Calculated properties

one Cu atom filling a monovacancy 4.4 Å beneath the W(110) surface by rev-vdW-DF2 -> height of Cu above the clean surface's top atoms -4.46 Å, displacement of Cu from the lattice site 0.04 Å, distance from Cu to the nearest W 2.73 Å, Bader charge of Cu -0.22 e, largest displacement of a host atom 0.06 Å
Si-terminated (112) slab of tetragonal MoSi₂ with Cu substituted at one Si site 2.5 Å below the surface by rev-vdW-DF2 -> height of Cu above the clean surface's top atoms -2.46 Å, displacement of Cu from the lattice site 0.05 Å, distance from Cu to the nearest Si 2.32 Å, distance from Cu to the nearest Mo 2.64 Å, Bader charge of Cu -0.21 e, largest displacement of a host atom 0.20 Å
one Cu atom filling a monovacancy 2.1 Å beneath the Mo(110) surface by rev-vdW-DF2 -> height of Cu above the clean surface's top atoms -2.18 Å, displacement of Cu from the lattice site 0.05 Å, distance from Cu to the nearest Mo 2.72 Å, Bader charge of Cu -0.31 e, largest displacement of a host atom 0.13 Å
single Cu-for-Si substitution 4.9 Å under the mixed Ni–Si termination of NiSi(111), shortest axis b, longest axis c by rev-vdW-DF2 -> height of Cu above the clean surface's top atoms -4.87 Å, displacement of Cu from the lattice site 0.11 Å, distance from Cu to the nearest Ni 2.44 Å, distance from Cu to the nearest Si 2.53 Å, Bader charge of Cu 0.03 e, largest displacement of a host atom 0.21 Å